When trigonal Cr1 Cs2 H6 Li1 (#164) (spins ferromagnetic) is calculated with SOGGA, the magnetic moment is 0.30 μB/atom.
When rhombohedral ordered Mg0.5Zn0.5S0.75Te0.25 (#160) is calculated with PET-OMat-S (machine-learned potential), the Voigt–Reuss–Hill shear modulus is 21.17 GPa, the E_VRH is 55.86 GPa, the elastic stiffness constant C11 is 81.76 GPa, the elastic stiffness constant C12 is 34.08 GPa, the elastic stiffness constant C13 is 32.85 GPa and the elastic stiffness constant C33 is 102.6 GPa.
When tetragonal Au4 Mn1 Te4 (#121) is calculated with PBEsol+DMFT, the maximum long-time d-shell magnetic moment in the paramagnetic phase is 4.053 Bohr magnetons and the maximum short-time (τ = 0) d-shell moment is 4.128 Bohr magnetons.
We ran PBEsol on hexagonal Co1 Mn2 Ni1 (#187) and found that its V/N is 10.2 A^3/atom.
We ran SevenNet-l3i5 (machine-learned potential) on trigonal Fe3 Pd1 Pt2 (#156) and found that its Voigt–Reuss–Hill shear modulus is 43.66 GPa, its E_VRH is 117.5 GPa, its elastic stiffness constant C11 is 239.4 GPa, its elastic stiffness constant C12 is 87.20 GPa, its elastic stiffness constant C13 is 65.50 GPa and its elastic stiffness constant C33 is 231.9 GPa.
We ran HSEsol on rhombohedral Br6 K1 Mo1 (#166) and found that its magnetic moment is 0.12 μB/atom.
We ran LDA on cubic Co4 Fe1 Zr1 (#216) (-2.4% biaxial strain in the (001) plane) and found that its DOS near E_F (about ±0.2 eV) is 1.186 states/eV per atom, its spin polarisation in the vicinity of the Fermi level is -50.46 %, its maximum site-projected spin moment is 2.684 Bohr magnetons, its spin-orbit-induced magnetic anisotropy energy (positive for an easy axis) is 0.013 meV atom⁻¹, its MAE density (easy axis if positive) is 0.185 MJ/m³ and its orbital part of the moment on the most strongly magnetic element is 0.070 Bohr magnetons.
We ran r2SCAN+SOC on monoclinic Ga2 Sc1 Se6 Y3 (#8) (+1.6% biaxial strain in the (100) plane) and found that its DOS near E_F (about ±0.4 eV) is 0.465 states/eV per atom.
We ran MACE-MPA-0 (machine-learned potential) on In5Ga2As7 (R3m) and found that its lowest q = 0 optical phonon frequency ν_opt (minus sign if imaginary) is 24.42 cm-1.
When Sr2WO4 (I4/mmm) (+3% biaxial strain in the (100) plane) is calculated with r2SCAN, the V/N is 14.7 A^3/atom.
When tetragonal Lu1 N1 Sc2 Zn1 (#123) is calculated with HISS, the computed electronic band gap is 0.00 eV.
When Y2CoNi4Si3 (P-4m2) (-2% uniaxial strain along [100]) is calculated with PBEsol, the V/N is 14.3 A^3/atom.